Calculated properties

Al$_2$B$_2$N$_3$P (No. 44) was studied in PBE+D3(BJ), where its average nearest-neighbor distance for phosphorus atoms equals 1.865 Å.